Calculated properties

magnesium pyrovanadate in P1̄, triclinic, fluorine substitutional on oxygen, Wyckoff 2i, at 0.13 0.46 0.79 in direct coordinates by r2SCAN with HSE06 band edges → ZPL energy for hole capture by the 0 charge state 2.78 eV, reorganization energy for hole capture by the q = 0 defect 1.02 eV, average phonon energy ⟨ħω⟩ for hole trapping at a defect of charge 0 77 meV, lower-bound estimate of the Huang–Rhys parameter S for hole trapping in charge state 0 13.2, crossing-point barrier for nonradiative multiphonon hole capture by the center in charge state 0 0.76 eV, Eem (radiative h⁺ capture, initial charge 0) 1.76 eV
calcite-type indium(III) borate, hydrogen interstitial by DD-RSH-CAM → (-1/+1) level relative to the valence band maximum 5.43 eV, (-1/+1) level's depth below the conduction band minimum 0.96 eV
ScTiN2 in R-3m, (10-11) surface, ending in N over Ti by r²SCAN → workfunction 4.95 eV
dimanganese silicate in Pnma, orthorhombic, neutral vacant manganese site, Wyckoff 4a, (x, y, z) = (0, 0, 0), Mn-rich chemical potentials by r2SCAN+U → total magnetic moment change ΔM 7 Bohr magnetons